Task: estimate the r2SCAN+rVV10 result for MoNi2 (space group Fd-3m).
Answer: density of electronic states g(E) within roughly 0.2 eV on either side of the Fermi level 1.125 states/eV per atom

Q: What does PBEsol give for YScCuAg (space group F-43m) (on the lattice of YScAuAg)?
A: The density of electronic states g(E) within roughly 0.2 eV on either side of the Fermi level is 0.691 states/eV per atom, the average band velocity magnitude at EF is 4.436 10⁵ m/s, the directionally averaged bare plasma frequency is 4.509 eV and the direction-averaged resistivity scaling figure of merit (ρ0λ) is 12.34 10⁻¹⁶ Ω m².

Task: estimate the M11-L result for TaMo8 (space group I4/mmm) (at 1.5 GPa).
Answer: density of electronic states g(E) within roughly 0.2 eV on either side of the Fermi level 0.450 states/eV per atom

Task: estimate the HSE06 result for Zr2VC3 (space group P-3m1).
Answer: density of electronic states g(E) within roughly 0.2 eV on either side of the Fermi level 0.286 states/eV per atom, Hill-averaged shear modulus GH 192.9 GPa, VRH-averaged elastic modulus E 465.4 GPa, elastic constant C11 509.9 GPa, elastic constant C12 138.1 GPa and elastic constant C13 138.8 GPa